alpha-cristobalite SiO$_2$ (101) surface carrying 4.9 × 10¹⁴ NH$_2$/cm², band of the rock of NH2 bonded to Hf and Si (one mode per cell) at the reacting site after the step N-H* + Hf(NEtMe)4 → N-Hf(NEtMe)3* + HNEtMe, 1.6 nm² cell
functional: r2SCAN+rVV10
remark: such values missed their lab check in r2SCAN+rVV10; one of several forms of this termination; the product may have lower forms; less sure, as it couples to atoms that were held
wave number (harmonic): 498 cm⁻¹
harmonic band position after H → D exchange: 396 cm⁻¹